DFT results

Pd4HfSc3 (R-3m) | r2SCAN | density of electronic states g(E) within roughly 0.4 eV on either side of the Fermi level: 0.699 states/eV per atom
VTa2O6 (C2/m), chlorine replacing oxygen (Cl_O) (next to 1 Ta), 1 out of 24 | LDA (remark: doubtful) | net magnetic moment of the simulation cell (spin only): 12.98 μ_B
W2SSe3 (Pmm2), neutral vacancy on the sulfur sublattice (V_S), 24-atom simulation cell | HSE06+D3(BJ) | calculated largest Eg near the Fermi energy: 0.815 eV | calculated electronic gap between occupied and empty levels: 0.815 eV
CoSrGe2O6(0 0 1) (C2/c), t_film = 5.3 Å | PBEsol | total magnetic moment per atom: 0.3 Bohr magnetons per atom